With r2SCAN, we obtain for tetragonal AgSc₂ (I4/mmm, #139) an atomic volume of 21.6 Å³/atom.

Calculations on triclinic Pt₃P₄ (P1, #1) with r²SCAN+rVV10 yield an atomic volume of 15.8 Å³/atom.

With r2SCAN, we obtain for hexagonal Re₃W₂C₅ (P-6m2, #187) an atomic volume of 10.1 Å³/atom.

With r²SCAN+rVV10, we obtain for AuSbO2 (P-1) an atomic volume of 14.5 Å³/atom.